First-principles data

ωB97X-D3(BJ) gives the abstraction reaction NiCl2 + GeH3 → NiCl + GeH3Cl in the gas phase a distance between the Ni and Cl atoms of the reacting bond in the first reactant of 2.07 Å, a Mayer bond index for the Ni-Cl bond that reacts in the first reactant of 1.15 and a Hirshfeld atomic charge on nickel in reactant 1 of 0.41 e.
ωB97X-D3(BJ) gives the reaction of NiCl2 with SiHCl3 to form Ni(SiCl3)Cl and HCl in the gas phase a distance between the Ni and Cl atoms of the reacting bond in the first reactant of 2.07 Å, a Mayer bond index for the Ni-Cl bond that reacts in the first reactant of 1.15, a Hirshfeld atomic charge on nickel in reactant 1 of 0.41 e, a bond distance d(H–Si) (reactant 2, reacting bond) of 1.47 Å and a Mayer bond order (MBO) of the reactive H–Si bond in the second reactant of 0.94.
ωB97X-D3(BJ) gives the gas-phase insertion Ni(tmeda)Cl2 + SiF2 → Ni(SiClF2)(tmeda)Cl (tmeda: tetramethylethylenediamine) a distance between the Ni and Cl atoms of the reacting bond in the first reactant of 2.21 Å, a Mayer bond index for the Ni-Cl bond that reacts in the first reactant of 0.83 and a Hirshfeld atomic charge on nickel in reactant 1 of 0.28 e.
ωB97X-D3(BJ) gives the gas-phase ligand exchange NiHCl + SiH4 → NiH2 + SiH3Cl a distance between the Ni and Cl atoms of the reacting bond in the first reactant of 2.12 Å, a Mayer bond index for the Ni-Cl bond that reacts in the first reactant of 0.98, a Hirshfeld atomic charge on nickel in reactant 1 of 0.42 e, a bond distance d(Si–H) (reactant 2, reacting bond) of 1.48 Å, a Mayer bond order (MBO) of the reactive Si–H bond in the second reactant of 0.96 and a charge on the silicon centre in the second reactant by Hirshfeld partitioning of 0.29 e.
ωB97X-D3(BJ) gives the product complex of the gas-phase abstraction NiCl2 + GeH3 → NiCl + GeH3Cl (doublet) a Ni-Cl bond length (bond that breaks during the reaction) of 2.37 Å, a Mayer bond index of the Ni-Cl bond that the reaction cleaves of 0.39, a distance between the Ge and Cl atoms that become bonded in the reaction of 2.19 Å and a Ge–Cl Mayer BO (bond made in the reaction) of 0.82.
ωB97X-D3(BJ) gives the reactant complex of the gas-phase protolysis Ni(OH)Cl + H2O → Ni(OH)2 + HCl (triplet) a Ni-Cl bond length (bond that breaks during the reaction) of 2.12 Å, a Mayer bond index of the Ni-Cl bond that the reaction cleaves of 0.99, a H-O bond length (bond that breaks during the reaction) of 0.97 Å, a Mayer bond index of the H-O bond that the reaction cleaves of 0.97, a distance between the Ni and O atoms that become bonded in the reaction of 2.07 Å and a Ni–O Mayer BO (bond made in the reaction) of 0.34.